Task: estimate the r²SCAN result for a (110)-oriented surface of ZrW4Mo5 in P4/mmm (film thickness 6.7 Å).
Answer: WF 4.7 eV

Q: What does r²SCAN give for a V_B[0] center in CoGaB2O6 in R-3 (simulation box of 40 atoms)?
A: The net μ_spin per cell is 7 μB and the max. atomic spin moment m_s is 2.967 μB.

Task: estimate the r²SCAN result for the (11-20) surface of In2Ga2N3As in P3m1 (7.1 Å film).
Answer: mean nearest-neighbour distance 2.003 Å, film thickness (nucleus to nucleus) 6.796 Å and minimum interatomic distance 1.835 Å

Q: What does r²SCAN give for a (001)-oriented surface of NiCu in I4_1/amd (film thickness 15.7 Å)?
A: The N(E) within ~0.2 eV of E_F is 1.007 states/eV per atom, the spin polarisation of the electronic states near the Fermi level is -60.73 % and the max. atomic spin moment m_s is 0.650 μB.

Q: What does EAM (force field) give for the (10-10) surface of CoAl5 in P-3m1 (4.9 Å film)?
A: The surface energy is 1.1 J/m^2.

Task: estimate the r²SCAN result for a P_As[0] center (next to 3 Ga and 1 In) in In3Ga2P2As3 in Cm (30-atom cell, chemical potentials of the pure elements).
Answer: formation enthalpy 0.0 eV

Q: What does rVV10 give for InGaSTe in P-3m1?
A: The c44 is 10.07 GPa and the ν_VRH is 0.295.

Task: estimate the r2SCAN+SOC result for ordered Si0.5Ge0.375Sn0.125 in Amm2.
Answer: calculated gap between the highest occupied and lowest unoccupied levels 0.068 eV

Task: estimate the GGA-PBEsol result for Ti3Ru4Zn in R-3m.
Answer: N(E) within ~0.2 eV of E_F 0.619 states/eV per atom, arithmetic mean of the Voigt and Reuss shear moduli 96.51 GPa, Hill-averaged Young's modulus 253.7 GPa, c11 357.3 GPa, c12 167.0 GPa and c13 161.7 GPa

Task: estimate the r²SCAN result for As substituting for P in CaRuFeP2 in I-4m2 (1 in 10).
Answer: a-axis length 3.941 Å, lattice parameter c 9.989 Å, average distance from the dopant site to its 4 nearest neighbors 2.372 Å and relative change in volume per atom 1.461 %

Q: What does r²SCAN give for the (11-20) surface of RbKZn2P2 in P-3m1 (4.0 Å film)?
A: The electron affinity (EA) is 1.4 eV.

Task: estimate the GGA-PBEsol result for UBi2 in P4/nmm (remark: not the ground state).
Answer: formation energy 0.1 eV per atom
As measured, UBi2 (P4/nmm) has a formation enthalpy of -102 kJ/mol (298 K).

Task: estimate the SOGGA11 result for a V_Ta[0] center in TaPd6Al in P4/mmm (32-atom cell, chemical potentials of the pure elements).
Answer: formation enthalpy 3.0 eV

Task: estimate the HSE06 result for CaAuMgZnGa in C2.
Answer: N(E) within ~0.4 eV of E_F 0.403 states/eV per atom, arithmetic mean of the Voigt and Reuss shear moduli 23.12 GPa, Hill-averaged Young's modulus 60.76 GPa, ν_VRH 0.314, polycrystalline longitudinal elastic wave velocity v_l 3.692 km/s and transverse acoustic velocity v_T in polycrystalline form 1.923 km/s

Q: What does LDA give for Ca3Mg7In4 in P-1?
A: The N(E) within ~0.4 eV of E_F is 0.490 states/eV per atom.

Task: estimate the TASK result for a sheet of Te2O3F2 in P-1 (2 layers).
Answer: VBM depth below vacuum 7.5 eV